Relaxed structures from a DFT study of these cases:
- interstitial H in NbSi2 (P6222)
- interstitial H next to a vacancy of Nb in NbSi2 (P6222)
- off-center H on Si's site in NbSi2 (P6222)

They can include metastable forms and reference structures, such as a clean host or a free molecule. Learned potentials proposed many of the starting structures, and made any amorphous part.

A periodic cell (HNb81Si162), relaxed in r2SCAN:
244
Lattice="14.3803 0 0 -7.1902 12.4537 0 0 0 19.755" pbc="T T T"
Si 1.168 0.652 1.068
Si 5.937 0.659 1.096
Si 10.729 0.659 1.098
Nb -1.196 2.073 1.101
Nb 3.597 2.075 1.095
Nb 8.388 2.075 1.096
Si 1.254 3.492 1.098
Si 6.049 3.493 1.097
Si 10.835 3.496 1.088
Si -1.258 4.809 1.095
Si 3.538 4.81 1.096
Si 8.328 4.81 1.095
Nb -3.596 6.227 1.094
Nb 1.199 6.227 1.097
Nb 5.991 6.227 1.096
Si -1.141 7.645 1.096
Si 3.653 7.645 1.097
Si 8.445 7.644 1.096
Si -3.651 8.96 1.096
Si 1.142 8.961 1.097
Si 5.934 8.958 1.096
Nb -5.99 10.376 1.093
Nb -1.197 10.378 1.097
Nb 3.598 10.38 1.098
Si -3.532 11.793 1.097
Si 1.258 11.795 1.097
Si 6.05 11.79 1.094
Si 0.016 1.189 3.236
Nb 2.394 -0.001 3.291
Nb 7.191 0 3.292
Nb 11.99 0.002 3.294
Si 4.796 1.317 3.291
Si 9.585 1.316 3.292
Si 2.414 2.846 3.286
Si 7.189 2.834 3.291
Si 11.947 2.844 3.267
Nb -0.008 4.166 3.301
Nb 4.793 4.152 3.292
Nb 9.582 4.154 3.288
Si -2.407 5.478 3.29
Si 2.4 5.475 3.289
Si 7.189 5.47 3.292
Si 0 6.99 3.293
Si 4.793 6.985 3.292
Si 9.585 6.988 3.29
Nb -2.396 8.303 3.293
Nb 2.397 8.302 3.293
Nb 7.19 8.298 3.292
Si -4.791 9.616 3.291
Si 0.001 9.622 3.292
Si 4.792 9.617 3.294
Si -2.393 11.133 3.293
Si 2.397 11.135 3.292
Si 7.191 11.091 3.295
H -0.252 2.622 4.39
Si 13.229 0.622 5.513
Si 3.657 0.656 5.487
Si 8.445 0.659 5.488
Nb 1.207 2.061 5.479
Nb 5.991 2.076 5.487
Nb 10.79 2.081 5.486
Si 3.545 3.492 5.491
Si 8.328 3.492 5.486
Si -1.359 3.571 5.544
Si 1.275 4.819 5.494
Si 6.049 4.81 5.488
Si 10.804 4.834 5.485
Nb -1.201 6.225 5.489
Nb 3.596 6.226 5.488
Nb 8.385 6.229 5.488
Si -3.654 7.648 5.489
Si 1.141 7.646 5.489
Si 5.934 7.642 5.488
Si -1.142 8.966 5.487
Si 3.652 8.96 5.489
Si 8.447 8.958 5.49
Nb -3.594 10.378 5.487
Nb 1.199 10.379 5.488
Nb 5.992 10.372 5.492
Si -6.046 11.781 5.49
Si -1.254 11.795 5.488
Si 3.536 11.794 5.488
Si 1.139 0.657 7.685
Si 5.935 0.659 7.683
Si 10.729 0.659 7.682
Nb -1.199 2.079 7.679
Nb 3.595 2.076 7.683
Nb 8.391 2.077 7.682
Si 1.255 3.491 7.682
Si 6.05 3.492 7.683
Si 10.839 3.496 7.686
Si -1.248 4.837 7.712
Si 3.538 4.81 7.684
Si 8.328 4.811 7.684
Nb -3.596 6.23 7.687
Nb 1.199 6.229 7.685
Nb 5.991 6.226 7.684
Si -1.14 7.65 7.683
Si 3.652 7.643 7.683
Si 8.446 7.643 7.684
Si -3.653 8.963 7.684
Si 1.142 8.963 7.684
Si 5.933 8.958 7.685
Nb -5.992 10.377 7.686
Nb -1.198 10.379 7.683
Nb 3.594 10.378 7.684
Si -3.537 11.794 7.684
Si 1.257 11.796 7.683
Si 6.048 11.786 7.692
Nb 2.396 0 9.878
Nb 7.19 0.001 9.878
Nb 11.983 0.001 9.878
Si -0.001 1.318 9.878
Si 4.793 1.317 9.878
Si 9.586 1.318 9.878
Si 2.397 2.833 9.878
Si 7.19 2.834 9.877
Si 11.984 2.834 9.877
Nb 0.001 4.15 9.881
Nb 4.793 4.15 9.878
Nb 9.586 4.152 9.879
Si -2.403 5.471 9.886
Si 2.396 5.467 9.879
Si 7.189 5.469 9.879
Si 0.001 6.988 9.881
Si 4.793 6.985 9.878
Si 9.586 6.987 9.879
Nb -2.397 8.304 9.878
Nb 2.397 8.302 9.878
Nb 7.19 8.303 9.879
Si -4.793 9.62 9.879
Si 0 9.621 9.879
Si 4.793 9.619 9.879
Si -2.396 11.137 9.878
Si 2.397 11.137 9.878
Si 7.192 11.136 9.882
Si 3.653 0.659 12.073
Si 8.446 0.659 12.073
Si 13.239 0.659 12.072
Nb 1.198 2.076 12.072
Nb 5.992 2.076 12.072
Nb 10.785 2.076 12.072
Si -1.256 3.493 12.074
Si 3.537 3.492 12.073
Si 8.33 3.492 12.073
Si 1.257 4.81 12.074
Si 6.049 4.81 12.073
Si 10.841 4.809 12.076
Nb -1.198 6.227 12.074
Nb 3.595 6.227 12.073
Nb 8.388 6.227 12.073
Si -3.653 7.644 12.073
Si 1.142 7.644 12.074
Si 5.934 7.643 12.073
Si -1.141 8.961 12.073
Si 3.652 8.961 12.073
Si 8.446 8.961 12.073
Nb -3.595 10.378 12.073
Nb 1.199 10.378 12.073
Nb 5.991 10.378 12.073
Si -6.049 11.796 12.074
Si -1.256 11.795 12.073
Si 3.538 11.795 12.073
Si 1.141 0.659 14.267
Si 5.935 0.659 14.267
Si 10.728 0.659 14.267
Nb -1.198 2.076 14.267
Nb 3.595 2.076 14.267
Nb 8.389 2.076 14.268
Si 1.256 3.492 14.267
Si 6.049 3.493 14.267
Si 10.843 3.492 14.268
Si -1.256 4.81 14.268
Si 3.537 4.81 14.267
Si 8.331 4.81 14.268
Nb -3.595 6.227 14.268
Nb 1.198 6.227 14.268
Nb 5.992 6.227 14.267
Si -1.141 7.644 14.268
Si 3.652 7.644 14.268
Si 8.446 7.644 14.267
Si -3.652 8.961 14.267
Si 1.141 8.961 14.268
Si 5.934 8.961 14.267
Nb -5.992 10.378 14.267
Nb -1.198 10.378 14.267
Nb 3.595 10.378 14.267
Si -3.537 11.795 14.267
Si 1.256 11.795 14.267
Si 6.048 11.796 14.267
Nb 2.397 0 16.461
Nb 7.191 0 16.462
Nb 11.984 0 16.463
Si 0 1.317 16.461
Si 4.794 1.318 16.461
Si 9.587 1.317 16.462
Si 2.397 2.834 16.461
Si 7.19 2.834 16.462
Si 11.984 2.834 16.463
Nb 0 4.151 16.463
Nb 4.793 4.151 16.462
Nb 9.587 4.151 16.462
Si -2.396 5.469 16.461
Si 2.397 5.469 16.462
Si 7.19 5.468 16.462
Si 0 6.985 16.462
Si 4.793 6.985 16.462
Si 9.587 6.985 16.462
Nb -2.397 8.303 16.462
Nb 2.397 8.302 16.463
Nb 7.19 8.302 16.462
Si -4.793 9.62 16.462
Si 0 9.62 16.462
Si 4.793 9.619 16.462
Si -2.396 11.136 16.462
Si 2.397 11.136 16.462
Si 7.188 11.135 16.459
Si -6.05 11.789 18.649
Si 3.655 0.658 18.654
Si 8.447 0.659 18.657
Si 13.24 0.659 18.658
Nb 1.198 2.077 18.654
Nb 5.992 2.076 18.657
Nb 10.786 2.075 18.657
Si -1.255 3.491 18.657
Si 3.536 3.493 18.656
Si 8.33 3.492 18.656
Si 1.255 4.811 18.657
Si 6.049 4.81 18.657
Si 10.844 4.812 18.653
Nb -1.198 6.226 18.657
Nb 3.594 6.227 18.657
Nb 8.388 6.226 18.656
Si -3.652 7.644 18.656
Si 1.141 7.644 18.657
Si 5.934 7.643 18.656
Si -1.14 8.961 18.657
Si 3.652 8.961 18.658
Si 8.447 8.959 18.656
Nb -3.594 10.378 18.657
Nb 1.199 10.378 18.657
Nb 5.992 10.377 18.656
Si -1.254 11.794 18.656
Si 3.538 11.794 18.657

A periodic cell (HNb80Si162), relaxed in r2SCAN:
243
Lattice="14.3803 0 0 -7.1902 12.4537 0 0 0 19.755" pbc="T T T"
H 12.066 1.286 0.07
Si 10.636 0.623 1.144
Si 1.067 0.691 1.081
Si 5.925 0.66 1.099
Nb 3.597 2.078 1.101
Nb 8.379 2.066 1.104
Si 1.245 3.485 1.101
Si 6.048 3.491 1.097
Si 10.905 3.487 1.092
Si -1.268 4.727 1.116
Si 3.525 4.802 1.098
Si 8.35 4.797 1.094
Nb 1.205 6.229 1.093
Nb 5.998 6.23 1.097
Nb 10.795 6.207 1.097
Si -1.143 7.617 1.105
Si 3.653 7.647 1.098
Si 8.452 7.644 1.099
Si -3.655 8.955 1.098
Si 1.138 8.953 1.097
Si 5.939 8.982 1.105
Nb -5.995 10.392 1.101
Nb -1.208 10.372 1.098
Nb 3.591 10.384 1.095
Si -3.559 11.804 1.091
Si 1.233 11.78 1.098
Si 6.084 11.823 1.14
Si -0.092 1.437 3.218
Si 12.072 2.717 3.207
Nb 2.376 0.021 3.279
Si 4.788 1.323 3.293
Si 9.581 1.331 3.311
Si 2.385 2.836 3.287
Si 7.188 2.832 3.294
Nb 9.601 4.135 3.288
Nb 0.011 4.161 3.318
Nb 4.798 4.153 3.291
Si -2.388 5.472 3.3
Si 2.4 5.47 3.288
Si 7.201 5.46 3.289
Si -0.001 6.978 3.291
Si 4.796 6.983 3.291
Si 9.591 6.977 3.296
Nb -2.399 8.304 3.293
Nb 2.397 8.303 3.289
Nb 7.194 8.296 3.294
Si -4.795 9.622 3.297
Si -0.006 9.618 3.292
Si 4.795 9.623 3.292
Si -2.412 11.145 3.288
Si 2.386 11.134 3.291
Si 7.187 11.124 3.305
Nb 4.778 12.444 3.314
Nb -0.011 12.451 3.293
Si 3.641 0.663 5.482
Si 8.44 0.657 5.489
Si 13.251 0.668 5.476
Nb 1.196 2.074 5.484
Nb 5.989 2.076 5.489
Nb 10.786 2.079 5.485
Si -1.27 3.485 5.477
Si 3.537 3.493 5.483
Si 8.337 3.491 5.487
Si 1.256 4.809 5.492
Si 6.051 4.811 5.487
Si 10.852 4.798 5.482
Nb -1.197 6.228 5.494
Nb 3.596 6.229 5.487
Nb 8.394 6.221 5.487
Si -3.653 7.645 5.487
Si 1.142 7.645 5.488
Si 5.934 7.645 5.487
Si -1.143 8.96 5.487
Si 3.65 8.961 5.489
Si 8.445 8.959 5.487
Nb -3.604 10.384 5.486
Nb 1.194 10.377 5.489
Nb 5.988 10.378 5.493
Si -6.058 11.81 5.483
Si -1.263 11.794 5.488
Si 3.535 11.797 5.492
Si 1.139 0.661 7.683
Si 5.932 0.658 7.683
Si 10.728 0.663 7.679
Nb -1.199 2.076 7.689
Nb 3.595 2.077 7.682
Nb 8.387 2.075 7.683
Si 1.255 3.489 7.679
Si 6.05 3.493 7.682
Si 10.842 3.491 7.683
Si -1.254 4.802 7.678
Si 3.537 4.808 7.681
Si 8.333 4.808 7.682
Nb -3.594 6.227 7.678
Nb 1.197 6.227 7.683
Nb 5.992 6.227 7.683
Si -1.142 7.646 7.685
Si 3.651 7.644 7.683
Si 8.445 7.642 7.682
Si -3.652 8.963 7.682
Si 1.141 8.961 7.683
Si 5.935 8.959 7.684
Nb -1.199 10.378 7.683
Nb 3.596 10.379 7.683
Nb 8.386 10.378 7.677
Si -3.54 11.798 7.681
Si 1.256 11.796 7.684
Si 6.046 11.803 7.678
Nb 2.396 0 9.877
Nb 7.189 0 9.878
Nb 11.983 0 9.877
Si 0.001 1.317 9.877
Si 4.793 1.318 9.877
Si 9.587 1.317 9.877
Si 2.397 2.835 9.875
Si 7.191 2.834 9.878
Si 11.982 2.835 9.878
Nb 0.001 4.151 9.876
Nb 4.794 4.152 9.877
Nb 9.587 4.151 9.878
Si -2.396 5.469 9.875
Si 2.398 5.469 9.877
Si 7.191 5.469 9.877
Si 0 6.985 9.878
Si 4.793 6.986 9.877
Si 9.588 6.984 9.876
Nb -2.398 8.303 9.878
Nb 2.397 8.303 9.879
Nb 7.191 8.302 9.878
Si -4.795 9.621 9.875
Si 0 9.62 9.877
Si 4.794 9.62 9.878
Si -2.398 11.137 9.876
Si 2.396 11.137 9.878
Si 7.188 11.136 9.874
Si 3.653 0.658 12.071
Si 8.446 0.659 12.073
Si 13.239 0.657 12.071
Nb 1.199 2.076 12.072
Nb 5.992 2.076 12.072
Nb 10.785 2.075 12.074
Si -1.256 3.495 12.07
Si 3.538 3.494 12.072
Si 8.332 3.492 12.074
Si 1.256 4.811 12.072
Si 6.049 4.81 12.073
Si 10.842 4.81 12.075
Nb -1.199 6.227 12.072
Nb 3.596 6.228 12.073
Nb 8.389 6.228 12.073
Si -3.652 7.642 12.074
Si 1.141 7.644 12.073
Si 5.935 7.645 12.074
Si -1.141 8.96 12.073
Si 3.653 8.962 12.073
Si 8.446 8.962 12.074
Nb -3.595 10.377 12.072
Nb 1.198 10.378 12.073
Nb 5.993 10.378 12.073
Si -6.049 11.793 12.071
Si -1.255 11.795 12.073
Si 3.538 11.795 12.075
Si 1.142 0.66 14.262
Si 5.936 0.659 14.267
Si 10.732 0.657 14.272
Nb -1.2 2.076 14.258
Nb 3.597 2.075 14.266
Nb 8.392 2.075 14.27
Si 1.258 3.495 14.265
Si 6.05 3.492 14.267
Si 10.846 3.487 14.27
Si -1.256 4.808 14.264
Si 3.538 4.811 14.268
Si 8.33 4.811 14.266
Nb 1.2 6.227 14.267
Nb 5.993 6.227 14.268
Nb 10.784 6.225 14.273
Si -1.14 7.64 14.269
Si 3.655 7.645 14.268
Si 8.445 7.644 14.269
Si -3.65 8.96 14.267
Si 1.14 8.96 14.268
Si 5.934 8.964 14.269
Nb -5.989 10.379 14.271
Nb -1.197 10.378 14.267
Nb 3.595 10.378 14.269
Si -3.533 11.793 14.264
Si 1.257 11.796 14.266
Si 6.049 11.797 14.268
Si 0.009 1.327 16.438
Nb 2.402 0 16.452
Nb 7.19 0.002 16.461
Si 4.796 1.319 16.462
Si 9.594 1.315 16.466
Si 2.401 2.838 16.457
Si 7.191 2.834 16.463
Si 11.997 2.845 16.474
Nb 0.004 4.157 16.455
Nb 4.797 4.153 16.463
Nb 9.588 4.154 16.456
Si -2.389 5.457 16.469
Si 2.4 5.472 16.466
Si 7.192 5.47 16.465
Si -0.002 6.976 16.467
Si 4.797 6.989 16.464
Si 9.585 6.984 16.465
Nb -2.395 8.295 16.463
Nb 2.398 8.301 16.462
Nb 7.189 8.313 16.466
Si -4.79 9.617 16.463
Si -0.004 9.614 16.463
Si 4.796 9.63 16.469
Si -2.397 11.136 16.463
Si 2.388 11.13 16.459
Si 7.19 11.147 16.466
Nb 4.799 12.452 16.471
Nb 1.202 2.079 18.631
Si 3.506 11.769 18.637
Si 3.65 0.66 18.657
Si 8.434 0.652 18.66
Si 13.278 0.737 18.662
Nb 10.797 2.045 18.664
Nb 5.994 2.075 18.659
Si -1.179 3.399 18.699
Si 3.543 3.496 18.662
Si 8.336 3.49 18.66
Si 1.255 4.801 18.662
Si 6.052 4.812 18.659
Si 10.836 4.799 18.651
Nb -1.191 6.198 18.67
Nb 3.602 6.231 18.66
Nb 8.39 6.228 18.66
Si -3.647 7.635 18.655
Si 1.144 7.638 18.657
Si 5.934 7.659 18.662
Si -1.141 8.943 18.662
Si 3.65 8.962 18.659
Si 8.443 8.964 18.658
Nb -3.591 10.371 18.657
Nb 1.189 10.371 18.657
Nb 5.984 10.415 18.671
Si -6.012 11.785 18.654
Si -1.259 11.791 18.657

A periodic cell (HNb81Si161), relaxed in r2SCAN:
243
Lattice="14.3803 0 0 -7.1902 12.4537 0 0 0 19.755" pbc="T T T"
Si 1.173 0.708 1.125
Si 5.922 0.663 1.113
Si 10.729 0.659 1.096
Nb 3.613 2.081 1.065
Nb 8.396 2.079 1.096
Nb 13.176 2.08 1.088
Si 6.053 3.494 1.093
Si 10.842 3.494 1.095
Si -1.246 4.811 1.081
Si 3.514 4.778 1.14
Si 8.333 4.815 1.099
Nb 1.196 6.24 1.097
Nb 5.99 6.228 1.095
Nb 10.781 6.229 1.096
Si -1.142 7.643 1.097
Si 3.654 7.642 1.101
Si 8.444 7.647 1.099
Si -3.651 8.964 1.098
Si 1.14 8.963 1.096
Si 5.936 8.964 1.1
Nb -5.988 10.383 1.101
Nb -1.198 10.376 1.098
Nb 3.598 10.383 1.097
Si -3.536 11.804 1.103
Si 1.254 11.8 1.099
Si 6.06 11.808 1.099
Si 1.293 3.467 1.161
Nb 7.186 0.004 3.293
Nb 11.986 0.001 3.293
Si 9.587 1.316 3.293
Si 0.025 1.372 3.283
Si 4.735 1.38 3.292
Si 7.185 2.825 3.29
Si 11.986 2.829 3.293
Nb 9.587 4.149 3.292
Nb -0.048 4.167 3.282
Nb 4.84 4.167 3.293
Si 2.399 5.393 3.286
Si -2.388 5.459 3.284
Si 7.184 5.46 3.297
Si 0.006 6.975 3.295
Si 4.788 6.975 3.288
Si 9.587 6.982 3.292
Nb -2.396 8.304 3.294
Nb 2.397 8.288 3.292
Nb 7.191 8.307 3.294
Si -4.795 9.616 3.296
Si 0.004 9.618 3.293
Si 4.792 9.621 3.29
Si -2.394 11.145 3.292
Si 2.396 11.138 3.292
Si 7.192 11.149 3.291
Nb -4.79 12.446 3.313
H 2.268 1.858 3.88
Si 3.515 3.493 5.439
Si 1.28 4.769 5.439
Si 3.679 0.632 5.507
Si 8.446 0.658 5.488
Si 13.254 0.658 5.477
Nb 1.213 2.06 5.493
Nb 5.99 2.075 5.491
Nb 10.783 2.076 5.488
Si -1.251 3.49 5.491
Si 8.33 3.491 5.488
Si 6.042 4.81 5.5
Si 10.845 4.81 5.485
Nb -1.192 6.221 5.489
Nb 3.598 6.239 5.485
Nb 8.392 6.226 5.488
Si -3.649 7.639 5.488
Si 1.143 7.638 5.483
Si 5.935 7.643 5.486
Si -1.138 8.956 5.488
Si 3.654 8.962 5.488
Si 8.447 8.958 5.491
Nb -3.588 10.369 5.49
Nb 1.197 10.38 5.489
Nb 5.991 10.376 5.486
Si -6.052 11.791 5.494
Si -1.248 11.792 5.487
Si 3.54 11.796 5.486
Si 3.546 4.789 7.648
Si 1.143 0.663 7.675
Si 5.939 0.653 7.684
Si 10.73 0.658 7.683
Nb 3.603 2.072 7.68
Nb 8.391 2.074 7.684
Nb 13.182 2.071 7.683
Si 1.26 3.491 7.675
Si 6.047 3.492 7.682
Si 10.843 3.492 7.682
Si -1.251 4.806 7.68
Si 8.332 4.809 7.682
Nb -3.595 6.224 7.684
Nb 1.2 6.218 7.671
Nb 5.995 6.229 7.686
Si -1.14 7.639 7.682
Si 3.652 7.643 7.682
Si 8.446 7.641 7.684
Si -3.651 8.957 7.684
Si 1.144 8.955 7.679
Si 5.937 8.961 7.682
Nb -5.99 10.376 7.685
Nb -1.195 10.374 7.684
Nb 3.599 10.379 7.683
Si -3.537 11.787 7.688
Si 1.259 11.793 7.684
Si 6.05 11.796 7.681
Nb 2.397 -0.001 9.877
Si 0.002 1.316 9.875
Si 4.795 1.315 9.877
Si 9.588 1.315 9.877
Si 2.398 2.835 9.872
Si 7.19 2.834 9.877
Si 11.985 2.832 9.877
Nb 0.002 4.149 9.876
Nb 9.588 4.15 9.879
Nb 4.794 4.151 9.874
Si -2.394 5.466 9.876
Si 2.403 5.467 9.866
Si 7.192 5.467 9.879
Si 0.005 6.98 9.872
Si 4.792 6.983 9.877
Si 9.588 6.983 9.878
Nb -2.394 8.299 9.878
Nb 2.398 8.3 9.876
Nb 7.191 8.302 9.879
Si -4.792 9.618 9.879
Si 0.003 9.616 9.877
Si 4.795 9.619 9.877
Si -2.394 11.133 9.88
Si 2.398 11.134 9.878
Si 7.19 11.136 9.878
Nb 0.002 12.452 9.879
Nb 4.794 12.452 9.879
Si 3.652 0.659 12.071
Si 8.446 0.659 12.073
Si 13.24 0.659 12.072
Nb 1.2 2.076 12.071
Nb 5.991 2.076 12.072
Nb 10.786 2.076 12.072
Si -1.255 3.493 12.071
Si 3.538 3.494 12.071
Si 8.331 3.492 12.073
Si 1.258 4.812 12.068
Si 6.048 4.81 12.072
Si 10.843 4.81 12.072
Nb -1.197 6.227 12.071
Nb 3.595 6.227 12.072
Nb 8.389 6.227 12.073
Si -3.652 7.644 12.072
Si 1.141 7.643 12.071
Si 5.933 7.644 12.072
Si -1.14 8.961 12.072
Si 3.653 8.961 12.072
Si 8.447 8.961 12.073
Nb -3.594 10.377 12.074
Nb 1.199 10.378 12.073
Nb 5.992 10.378 12.073
Si -6.049 11.795 12.072
Si -1.255 11.795 12.073
Si 3.537 11.795 12.072
Si 1.141 0.66 14.267
Si 5.933 0.66 14.268
Si 10.727 0.66 14.267
Nb -1.199 2.077 14.266
Nb 3.594 2.076 14.267
Nb 8.387 2.076 14.268
Si 1.254 3.495 14.266
Si 6.048 3.493 14.268
Si 10.842 3.493 14.267
Si -1.256 4.811 14.266
Si 3.535 4.813 14.27
Si 8.329 4.81 14.267
Nb -3.596 6.227 14.267
Nb 1.198 6.228 14.266
Nb 5.99 6.227 14.268
Si -1.141 7.644 14.267
Si 3.652 7.644 14.268
Si 8.444 7.644 14.268
Si -3.654 8.962 14.268
Si 1.14 8.961 14.267
Si 5.934 8.961 14.268
Nb -5.992 10.379 14.268
Nb -1.199 10.378 14.267
Nb 3.595 10.379 14.267
Si -3.538 11.795 14.268
Si 1.256 11.795 14.268
Si 6.05 11.795 14.268
Nb 2.396 0.002 16.462
Nb 7.19 0 16.46
Nb 11.983 0.001 16.462
Si -0.002 1.319 16.46
Si 4.791 1.317 16.464
Si 9.584 1.318 16.463
Si 2.395 2.838 16.462
Si 7.186 2.833 16.463
Si 11.983 2.835 16.462
Nb -0.001 4.154 16.463
Nb 4.792 4.153 16.462
Nb 9.585 4.151 16.461
Si -2.399 5.469 16.46
Si 2.389 5.47 16.473
Si 7.188 5.469 16.464
Si 0.002 6.985 16.461
Si 4.791 6.984 16.466
Si 9.586 6.987 16.462
Nb -2.398 8.304 16.461
Nb 2.397 8.303 16.463
Nb 7.189 8.304 16.463
Si -4.794 9.623 16.464
Si -0.001 9.621 16.463
Si 4.793 9.621 16.464
Si -2.397 11.138 16.464
Si 2.396 11.137 16.462
Si 7.193 11.138 16.466
Nb 1.188 2.081 18.648
Si 3.642 0.667 18.662
Si 8.442 0.66 18.657
Si 13.237 0.66 18.655
Nb 5.982 2.075 18.663
Nb 10.78 2.077 18.654
Si -1.256 3.495 18.654
Si 3.529 3.496 18.657
Si 8.329 3.498 18.658
Si 1.246 4.788 18.692
Si 6.044 4.813 18.658
Si 10.841 4.813 18.656
Nb -1.2 6.231 18.652
Nb 3.593 6.226 18.666
Nb 8.388 6.229 18.657
Si -3.653 7.647 18.657
Si 1.143 7.644 18.655
Si 5.934 7.646 18.658
Si -1.143 8.963 18.657
Si 3.651 8.961 18.661
Si 8.445 8.967 18.659
Nb -3.596 10.382 18.66
Nb 1.195 10.381 18.657
Nb 5.991 10.381 18.66
Si -6.051 11.81 18.669
Si -1.255 11.8 18.661
Si 3.536 11.796 18.657
